{"compound": "PoRb₂Se₄", "space_group": "C2/m", "method": "r2SCAN+rVV10", "mean on site force constant (Rb) [N/m]": 30, "mean on site force constant (Po) [N/m]": 87, "mean on site force constant (Se) [N/m]": 89}
{"compound": "cadmium monosulfide", "space_group": "P6₃mc", "system": "for T = 300 K", "method": "r2SCAN+rVV10", "median free path (heat carriers) [nm]": 110, "median speed (heat carriers) [km/s]": 1.8, "median lifetime (heat carriers) [ps]": 52}